{"formula": "tetragonal Sr₂RhCoSi₂", "sg": "P4̄m2", "case": "+3.6% biaxial strain in the (001) plane", "xc": "PBEsol", "remark": "doubtful", "energy relative to the unstrained cell [meV/atom]": 22.94}
{"formula": "post-perovskite iron(III) oxide", "sg": "Cmcm", "case": "-2.4% biaxial strain in the (001) plane", "xc": "PBEsol", "remark": "doubtful", "energy relative to the unstrained cell [meV/atom]": 14.44, "mean in-plane stress, positive in tension [GPa]": -11.55}
{"formula": "Sr2Ca4SeTe5", "sg": "C2/m", "case": "-1% uniaxial strain along [010]", "xc": "PET-OMat-S (machine-learned potential)", "energy relative to the unstrained cell [meV/atom]": 0.526, "uniaxial stress, positive in tension [GPa]": -0.519}
{"formula": "scheelite zirconium germanate", "case": "-0.5% biaxial strain in the (001) plane", "xc": "PET-OMat-S (machine-learned potential)", "energy relative to the unstrained cell [meV/atom]": 0.736, "mean in-plane stress, positive in tension [GPa]": -2.199}